We ran r2SCAN+U on SrCa4O5 (R-3m) and found that its volume is 14.4 Å³ per atom. We ran r2SCAN+U+rVV10 on orthorhombic FeRb3Cl5 (No. 63) and found that its volume is 27.8 Å³ per atom.